Computed values

We ran r²SCAN+rVV10 on an Al atom (in C6H18AlN3; bonded to 3 N, and to Ge of the surface) of reacted Al(NMe2)3 (inserted into a surface Ge-Si bond) on Si0.5Ge0.5(100)-2×1 with 1 ML of H (one on every dimer atom) (at a coverage of 0.82/nm²) (remark: one random arrangement of the alloy; other products may be lower) and found that its shortest bond length Al-N is 1.81 Å, its longest bond length Al-N is 2.05 Å, its bond length Al-Ge (to the surface) is 2.54 Å and its height above the adsorbate-free surface's top heavy atom is 2.3 Å.
When a surface Al atom (bonded to 3 N, and to Br of the adsorbate; 1.8 Å below the adsorbate-free surface's top heavy atom) beside intact adsorbed HBr on AlN(0001) with a 3:4 ratio of adsorbed F to top-layer Al (at a coverage of 1.00/nm²) is calculated with r²SCAN+rVV10 (remark: the slab has an unscreened polarization field; at best metastable, as a reacted form is lower; a bond of the surface opens), the shortest bond length Al-N is 1.86 Å, the longest bond length Al-N is 1.89 Å and the bond length Al-Br (to the adsorbate) is 2.46 Å.